Computed values

Crystal & Space group & System & Theory & Formation energy with Fermi level in mid gap [eV] \\
\hline
tetragonal LaBiCu$_2$O$_2$S$_2$ & P4mm & O-on-S antisite defect, Wyckoff site 1b, x = 0.5, y = 0.5, z = 0.83, growth conditions minimizing the defect formation energy & r²SCAN with HSE06 band edges & 1.26 \\
CdZn3Se4 & P-4m2 & Se on Zn's site, site 1d at 0 0 0.5, in the growth that favours it most & r²SCAN+rVV10 with HSE06 band edges & 1.70 \\